PBEsol predicts that monoclinic VCdTlO4 (Cc, #9) has a crystal density of 5.72 g/cm^3. r2SCAN predicts that M'-dysprosium tantalate has a minimum directional electron effective mass of 1.26 mₑ, an electron effective mass in the heaviest direction of 2.60 mₑ, a m*_DOS,e of 3.01 mₑ, an energy separation to the next conduction band at the CBM of 0.54 eV, a minimum CB to CB+1 separation ΔE_min around the CBM of 0.12 eV and a magnitude of the exchange splitting of the conduction band edge of 0.00 eV. r2SCAN+rVV10 predicts that cubic ScNaRb2Br6 (Fm-3m, #225) has a magnetization M of 0.0 Bohr magnetons per atom. PBE gives orthorhombic OsTaB (Pmma, #51) a formation energy from the elements of -0.5 eV per atom.